Simulation summary

1. amorphous HfO2 with 6.7 OH per nm², reaction O-H* + HfCp(NMe2)3 → O-Hf(C5H5)(NMe2)2* + HNMe2 (HfCp(NMe2)3 = (cyclopentadienyl)tris(dimethylamido)hafnium) at a full inhibitor layer of 1,2,4-triazole (bound by triazole + OH* → C2H2N3* + H2O; 4.2 per nm²), 1.19 nm² cell, gas at 10 Pa: transition-state theory on ωB97M-V//r2SCAN+rVV10 (remark: not checked against measurements; a surface atom is drawn up, over an unknown barrier; from a constrained structure, not a true saddle; one patch of a glass that a learned potential made; with estimated vibrations) common logarithm of the forward reaction rate coefficient (per second, from the adsorbed state) at 250 °C -12.2